DFT results

the reaction H2O* → OH* + H* on Mo(110) precovered with 1.1 PhMe per nm², 1.75 nm² cell | harmonic transition-state theory on rev-vdW-DF2 (remark: this method missed its lab check on clean surfaces' barriers; any barrier to entering the layer is left out) | log10 of the reactive sticking probability at 300 °C, assuming no blocking by the layer -0.2
HCOOH(a) → HCO(a) + OH(a) on Ru(101̄5) precovered with 8.9 × 10¹⁴ CO/cm², cell cross-section 1.35 nm^2 | harmonic transition-state theory on rev-vdW-DF2 (remark: this method missed its lab check on clean surfaces' barriers; the barrier may be too high, as the path starts above the reactants' lowest state; the layer rearranges into a higher form than its reference, and a lower one may exist; the search may have missed a lower arrangement of the layer; any barrier to entering the layer is left out) | log10 of the reactive sticking probability at 300 °C, assuming no blocking by the layer -6.6
reaction Mo(N(CH3)2)4* → Mo(CH3NCH2)(N(CH3)2)3* + H* on Si-terminated tetragonal MoSi2(112) precovered with 4.8 H per nm², cell cross-section 1.65 nm^2 | harmonic transition-state theory on r²SCAN+rVV10//rev-vdW-DF2 (remark: the same calculation in rev-vdW-DF2 missed its lab check on clean surfaces' barriers; the surface itself rearranges; any barrier to entering the layer is left out; may be too fast, as any rise to the separated fragments isn't counted) | log10 of the reactive sticking probability at 300 °C, assuming no blocking by the layer 0.0
the reaction CH3CH(CH3)OH* → CH3C(CH3)OH* + H* on Rh(111) precovered with 1.9 (Cp) per nm², 1.57 nm² cell | harmonic transition-state theory on optB88-vdW//rev-vdW-DF2 (remark: the same calculation in rev-vdW-DF2 missed its lab check on clean surfaces' barriers; any barrier to entering the layer is left out; may be too fast, as any rise to the separated fragments isn't counted) | log10 of the reactive sticking probability at 300 °C, assuming no blocking by the layer -3.1